At the optB88-vdW level, BaRhPdSb2 [P4/nmm, #129] (remark: doubtful: it includes the strain energy of another functional's geometry) shows an enthalpy of formation of -0.7 eV atom⁻¹.
According to HSE03, a neutral Co vacancy (VCo) (6-fold site) in HfCoAl [P31m, #157] (27 atoms per supercell) has a mean density of states in a window of roughly ±0.4 eV centred on EF of 0.475 states/eV per atom.
At the hybrid DFT (HSE06) level, a neutral Cr vacancy (VCr) in Cr4ZnGaS8 [I-4m2, #119] (28 atoms per supercell) shows a mean density of states in a window of roughly ±0.4 eV centred on EF of 0.082 states/eV per atom, an electron spin polarization in an energy window around EF of 98.35 %, a total spin moment ms of the cell of 20 μ_B and a largest atomic spin magnetic moment of 2.968 μ_B.
At the EAM (force field) level, FeCoNi6 [Cmcm, #63] shows a bulk modulus K of 172 GPa.
According to hybrid DFT (HSE06), a Sb dopant on a Se site (SbSe) in a sheet of Sn2S3Se (1/6 substitution) has a calculated largest spacing between adjacent energy levels near the Fermi level of 0.928 eV, a calculated HOMO-LUMO gap of 0.928 eV, a total spin moment ms of the cell of 1 μ_B and a largest atomic spin magnetic moment of 0.426 μ_B.
According to DFT (r2SCAN), a (1 0 0)-oriented Ag2S3 surface [Fdd2, #43] (d_slab = 6.0 Å) has a calculated energy band gap of 1.1 eV.
At the hybrid DFT (HSE06) level, a Ga dopant on an Al site (GaAl) in In5AlAs6 [C2, #5] (1/4 substitution) shows a substitutional energy of 0.4 eV.
According to TM, SrRuO3 [C222_1, #20] has a mean density of states in a window of roughly ±0.4 eV centred on EF of 0.595 states/eV per atom.
According to PET-MAD-S 1.6 (machine-learned potential), a neutral Ga vacancy in Y3Zn2Ga [P-3m1] (36-atom cell, from the pure elements) has an E_form of 2.1 eV.
According to MACE-MPA-0 (machine-learned potential), the (100) surface of FePt2Ni8 [C2/m] (12.3 Å film) has a surface energy γ of 2.3 J/m².
At the DFT (LDA) level, α-quartz GeO2 [P3_121, #152] shows a calculated largest spacing between adjacent energy levels near the Fermi level of 3.437 eV and a calculated HOMO-LUMO gap of 3.437 eV. Experiment gives it a band gap of 6.6 eV (hexagonal, quartz type).
According to DFT (r2SCAN), SnGe2SiTe2S6 [P1, #1] has a volume of 28 A^3/atom.
At the DFT (r2SCAN) level, a neutral Ge-on-Ca antisite in Ca3Ru4Ge4 [I-43m] (44-atom cell, from the pure elements) shows an E_form of 2.7 eV.
According to r2SCAN+D4, a neutral Cl antisite on the Au site (ClAu) in Rb2CuAuCl6 [I4/mmm, #139] (40 atoms per supercell) (remark: doubtful) has a largest atomic spin magnetic moment of 0.375 μ_B.
According to DFT-PBEsol, the (100) surface of Ba2Cu3Se2O2 [I4/mmm] (8.0 Å film) has a surface energy γ of 0.7 J/m².
At the HISS+SOC level, Mg2STe [R3m] shows a calculated energy band gap of 2.4 eV.